Simulation summary

an independent-particle absorption spectrum (r2SCAN, shifted to G0W0's gap) run on NaScGeS4 in #12, gap: G0W0, wavelength: 589, thickness: 500 finished: calculated optical absorption edge minus bandgap = 0.09 eV, n(589 nm) = 2.25, birefringence value (Δn) at λ = 589 nm = 0.212